DFT results

aqueous [Mn(NH3)5(H2O)]³⁺, octahedral, quintet by B3LYP-D4/C-PCM with 12 explicit outer waters => mean bond length from Mn to ammonia 2.090 Å, mean bond length from Mn to water 2.292 Å, number of hydrogen bonds donated to the outer waters 13, number of hydrogen bonds accepted from the outer waters 1